First-principles data

compound	symmetry	functional	ordinary index n$_{o}$ at 589 nm (E ⊥ c)	RI at 589 nm (along c)
YBO$_{3}$	R-3c	r²SCAN shifted to the HSE06 gap	1.77	1.72